According to HISS + transition-state theory with a kT/h prefactor, a Si dangling bond (backed by three N) near the interface of Si3N4 on the polar faces of GaN (5.1 Å into the amorphous Si3N4 from interface 2, the N face, (000-1), of GaN against Si3N4, total charge +1, reaction: Si-H + H on an anion → bare Si + H2) (remark: one path at one site in one model; the H2 is bound to the site; not checked against measurements) has a log10 k$_{f}$ (k$_{f}$ in s⁻¹, ZPE-corrected) at 125 °C of -13.2 and a log10 k$_{f}$ (k$_{f}$ in s⁻¹, ZPE-corrected) at 400 °C of -2.3.
According to B2GP-PLYP-D3(BJ)//ωB97X-D3(BJ), the gas-phase dissociative ionization e⁻ + Rh(N2) → Rh + N2⁺ + 2 e⁻ (remark: not checked against measurements; a ground state's spin is unsure; an atom's spin-orbit lowering may be too small) has a thermodynamic threshold energy at 0 K of 16.55 eV.
According to ωB97M-V without VV10//ωB97X-D3(BJ), gaseous Bi(NH2) (name: amidobismuth) (remark: not checked against measurements) has a mean static electronic polarisability of 8.97 Å³.
At the r²SCAN level, an In atom (bonded to 5 O; 3.94 Å from the defect) at interstitial H (charge +1; as a hydroxyl; nearest metals Ga at 2.5 Å, Zn at 2.6 Å, In at 2.7 Å, In at 2.9 Å and In at 3.1 Å) in amorphous multicomponent oxide with In, Ga and Zn cations in a mole ratio of 3:1:1 (remark: not checked against measurements; a learned potential made the glass; without the cell's charged background, about 0.2 eV higher per unit of positive charge; with the core hole its sign may differ) shows an In 1s binding energy shift without final-state effects, relative to the In average in the defect-free film of -0.11 eV and an initial-state In 1s core-level binding energy shift relative to the same atom in the defect-free structure of 0.11 eV.
At the HSE level, interstitial O$_{2}$ in a-InGaZnO with In:Ga:Zn = 2:1:1 (at a site beside a void where it rests at charge 0 as a triplet O2 molecule, with O bonded to no metal, and O bonded to Zn at 2.38 Å, In at 2.63 Å) (remark: a learned potential made the glass; not checked against measurements, and a related check on crystals missed; one site in one model) shows an E$_{c}$ − ε(0/-2) of 0.70 eV, an E$_{c}$ − ε(0/-1) of 0.58 eV and an E$_{c}$ − ε(-1/-2) of 0.82 eV.
At the HSE06 ΔSCF on r²SCAN geometries level, an O atom (neighbours Zn at 1.90 Å (which has 3 O), Zn at 1.96 Å (4 O), Zn at 1.97 Å (4 O), Zn at 2.00 Å (4 O); 2.68 Å from the defect) at an O vacancy (charge +2; the missing O was bonded to 1 In and 2 Zn; nearest metals In at 2.1 Å, Zn at 2.3 Å, Zn at 3.0 Å, Ga at 3.3 Å and Zn at 3.4 Å) in amorphous multicomponent oxide with In, Ga and Zn cations in a mole ratio of 1:3:6 (remark: not checked against measurements; a learned potential made the glass; without the cell's charged background, about 0.2 eV higher per unit of positive charge) shows an oxygen 1s core-level binding energy minus its mean value in the film without defects of 0.48 eV.
At the r²SCAN + spin-orbit coupling + Boltzmann transport with a constant mean free path level, Ni3Ti-type HfPt$_{3}$ (r2SCAN structure) (remark: not checked against measurements) shows a relative resistivity change in a transverse magnetic field (orbital effect, averaged over three axes, B times mean free path of 100 T nm) of 1.7 %, a relative resistivity change in a transverse magnetic field (orbital effect, averaged over three axes, B times mean free path of 1000 T nm) of 82 %, an ordinary (orbital) longitudinal magnetoresistance averaged over three axes at a field–mean-free-path product of 100 T nm of 0.26 % and an ordinary (orbital) longitudinal magnetoresistance averaged over three axes at a field–mean-free-path product of 1000 T nm of 5.1 %.
According to rev-vdW-DF2//r²SCAN+rVV10, the etch step (*Si)(*SiH)2SiH + HF(g) → (*Si)(*SiH)SiHF + *SiH2 (HF breaking the Si-Si chain bond) on Si(110), with one H on each top Si atom (1.25 nm² cell) (remark: not checked against measurements) has an adsorption energy E$_{ads}$ before reaction (negative = exothermic) of -0.14 eV and an E(product) − E(separated reactants) of -0.14 eV.
At the PBEsol + transition-state theory with r²SCAN vibrations level, Ta$_{i}$ in TaSi$_{2}$ (tantalum disilicide) in P6$_{2}$22 (remark: the same calculation in r2SCAN missed its lab check on diffusion in compounds; a lower path may exist) shows a log10(D$_{defect}$,c / cm² s⁻¹) at 300 °C of -8.5.
According to PBEsol on rescaled r²SCAN geometries, a free-standing 0.65 nm diameter [111] nanowire of NiAl (nickel monoaluminide) in Pm$\bar{3}$m (14 atoms per repeat, as Al7Ni7) (remark: this method missed its lab check on elements' work functions) has a Φ of 4.43 eV.
According to HSE, Si$_{Hf}$ in o-hafnium oxide in Pca2$_{1}$ (charge -1, spin 1/2, about C1 symmetry, nucleus: O with 3 Hf at 2.06 to 2.12 Å, 2.79 Å from the atom with the most spin) (remark: the electron may be partly the host's own) has an isotropic ¹⁷O hyperfine constant A$_{iso}$ of -24.2 MHz, an anisotropic ¹⁷O hyperfine coupling constant b (A∥ = a + 2b) of -3.54 MHz, a ¹⁷O C$_{Q}$ of 1.60 MHz, a quadrupole asymmetry parameter of 0.73, a Voronoi spin population of the atom of 0.041 electrons and a PAW-sphere s spin population of the atom of 0.003 electrons.
At the rev-vdW-DF2 level, *SiH$_{3}$SiHSiH$_{3}$ → *SiH$_{3}$SiH + *SiH$_{3}$ on the Si-terminated (111) facet of NiSi$_{2}$ (remark: not checked against measurements) shows a Δ$_{r}$E for separately adsorbed species of -0.30 eV.
At the rev-vdW-DF2//r²SCAN+rVV10 level, the reaction Al* + F* + H(Me2amd)(g) → Al(Me2amd)* + HF(g) (Me2amd = N,N'-dimethylacetamidinate) at a top Al atom (originally bonded to 5 F) on amorphous AlF3 (1.39 nm² cell) (remark: not checked against measurements; one site of one small amorphous model) shows a reaction energy of ligand uptake of 0.01 eV.
At the r²SCAN level, ZrB$_{2}$ (zirconium diboride) in P6/mmm (AlB2-type structure, in shear on (11-22) along [-1-123], other stresses relaxed) shows a Cauchy shear stress at 42% shear strain of 39.2 GPa.
According to ωB97M-V//ωB97X-D3(BJ), the gas-phase dissociation Ti(SMe)4 → Ti(SMe)3 + SMe (remark: not checked against measurements) has a bond cleavage energy at 0 K of 2.75 eV.
At the GGA-PBEsol level, vacancy-mediated Ru diffusion on the Al sublattice in fcc aluminum (path: the lowest for long-range travel) (remark: a rival form or path lies close; this method missed its lab check) shows a lowest principal value of the elastic dipole difference, saddle point minus orientation-averaged ground state (positive = expansive) of 4.1 eV, a ΔP$_{2}$ (ΔP$_{1}$ ≤ ΔP$_{2}$ ≤ ΔP$_{3}$), principal values of the saddle-point elastic dipole minus the orientation-averaged ground-state dipole, positive = expansive of 6.3 eV and a largest eigenvalue of ΔP$_{ij}$ = P$_{ij}$(saddle) − ⟨P$_{ij}$(ground state)⟩ averaged over orientations (positive for lattice expansion) of 6.5 eV.